Crystal & Space group & Theory & Shear modulus [GPa] & Young's modulus [GPa] & Poisson ratio (ν) & Mass per unit volume [g/cm3] & Bulk modulus B [GPa] & AU \\
\hline
MnPd₆Cu & P4/mmm & DFT (r2SCAN) & 52.7 & 143 & 0.36 & 10.8 & 169 & 1.2 \\